Computed values

| crystal | symmetry | case | theory | linear thermal expansivity at 300 K by molecular dynamics using a universal machine-learned force field [10⁻⁶/K] |
|---|---|---|---|---|
| MnAl3 | P-6m2, No. 187 | temperature: 1000 | PET-OMat, by classical dynamics at 300 K | 15.5 |